When the cadmium–cadmium complex (Cd_Ga–Cd_Ga) in gallium(III) nitride (GaN) (charge +1, spin 3/2, about C1 symmetry, nucleus: Ga with 4 N at 1.90 to 1.96 Å, 4.09 Å from the atom with the most spin) is calculated with r2SCAN on HSE06 geometries, the nuclear quadrupole coupling constant (NQCC) of gallium-69 is 12.8 MHz and the net unpaired spin inside the atomic Voronoi polyhedron is -0.002 electrons.